According to DD-PBE0 on HSE06 geometries, Se replacing O in monoclinic Ga2O3 (charge +1, spin 1/2, on the O site with 3 Ga at a mean 1.91 Å, about C1 symmetry, nucleus: Se with 3 Ga at 2.32 to 2.51 Å and 1 O at 2.56 Å, part of the defect and with the most spin) (remark: this charge is never the stable one) has a Voronoi spin population of the atom of 0.563 electrons.
According to DFT-HSE06, Ag on Si's site in diamond cubic Si (Fd-3m) (charge +1, spin 1, about Cs symmetry, nucleus: Si with 4 Si at 2.34 to 2.38 Å, 6.09 Å from the atom with the most spin) (remark: the ground state is unsure) has a Voronoi spin population of the atom of 0.016 electrons, a s-orbital spin population in the atom's PAW sphere of 0.001 electrons and a p contribution to the site's PAW-sphere spin magnetisation of 0.007 electrons.
According to r2SCAN on HSE06 geometries, Al on Hf's site next to Y on Hf's site in monoclinic HfO2 (P21/c) (charge -1, spin 1/2, about C1 symmetry, nucleus: O with 3 Hf at 2.04 to 2.13 Å, 4.9 Å from the atom with the most spin) (remark: this charge is never the stable one) has a Voronoi spin population of the atom of 0.018 electrons.
According to DD-PBE0 on HSE06 geometries, W on Sn's site in rutile SnO2 (P42/mnm) (charge +1, spin 1/2, about D2h symmetry, nucleus: Sn with 6 O at 2.05 to 2.10 Å, 3.22 Å from the atom with the most spin, mean of 2 alike) (remark: sensitive to the k-mesh) has a Voronoi spin population of the atom of 0.023 electrons.
At the DFT-HSE06 level, the complex formed by S replacing P and O replacing P in zinc blende InP (charge +1, spin 1/2, about Cs symmetry, nucleus: In with 1 O at 2.30 Å and 3 P at 2.57 to 2.59 Å, 3.74 Å from the atom with the most spin, mean of 2 alike) (remark: this charge is never the stable one) shows a Voronoi spin population of the atom of 0.075 electrons, a s-orbital spin population in the atom's PAW sphere of 0.023 electrons, a p contribution to the site's PAW-sphere spin magnetisation of 0.042 electrons and a d-orbital spin population in the atom's PAW sphere of -0.001 electrons.
According to r2SCAN on HSE06 geometries, Cr replacing Ga in 3C-GaP (charge 0, spin 3/2, about C3v symmetry, nucleus: Ga with 4 P at 2.36 to 2.38 Å, 3.83 Å from the atom with the most spin, mean of 6 alike) has a Voronoi spin population of the atom of 0.009 electrons.
According to PBEsol on HSE06 geometries, the complex formed by Si replacing Hf and La replacing Hf in hafnium zirconium oxide HfZrO4 (Pc) (polar orthorhombic phase, Hf and Zr in alternate (001) planes, charge 0, spin 1/2, about C1 symmetry, nucleus: Si with 4 O at 1.66 to 1.69 Å, part of the defect, 3.0 Å from the atom with the most spin) (remark: a lower, rearranged state exists) has a Voronoi spin population of the atom of -0.001 electrons.
According to r2SCAN on HSE06 geometries, S on O's site next to interstitial O in alpha-quartz SiO2 (P3221) (charge -1, spin 1/2, about C1 symmetry, nucleus: Si with 4 O at 1.64 to 1.77 Å and 1 S at 2.09 Å, 2.09 Å from the atom with the most spin) (remark: this charge is never the stable one) has a Voronoi spin population of the atom of -0.007 electrons.
According to r2SCAN on HSE06 geometries, F on O's site next to Y on Zr's site in monoclinic ZrO2 (P21/c) (charge -1, spin 1/2, on the O site with 3 Zr at a mean 2.09 Å, about C1 symmetry, nucleus: Zr with 7 O at 2.08 to 2.26 Å, 3.24 Å from the atom with the most spin) has a Voronoi spin population of the atom of 0.159 electrons.
At the PBEsol on HSE06 geometries level, Tc replacing Al in w-AlN (charge +2, spin 1, about C3v symmetry, nucleus: Tc with 4 N at 1.89 to 1.94 Å, part of the defect and with the most spin) shows a Voronoi spin population of the atom of 1.321 electrons.
According to PBEsol on HSE06 geometries, an yttrium–oxygen divacancy in C-type Y2O3 (charge 0, spin 1/2, on the Y site with 6 O at a mean 2.28 Å, about C1 symmetry, nucleus: Y with 6 O at 2.21 to 2.36 Å, 2.34 Å from the atom with the most spin) (remark: this charge is never the stable one) has a Voronoi spin population of the atom of -0.008 electrons.
At the DD-PBE0 on HSE06 geometries level, C on Ge's site next to N on Ge's site in diamond-cubic Ge (Fd-3m) (at the measured lattice, charge -2, spin 1/2, about C1 symmetry, nucleus: Ge with 4 Ge at 2.46 to 2.52 Å, 5.59 Å from the atom with the most spin) (remark: probably depends on the cell's size) shows a Voronoi spin population of the atom of 0.025 electrons.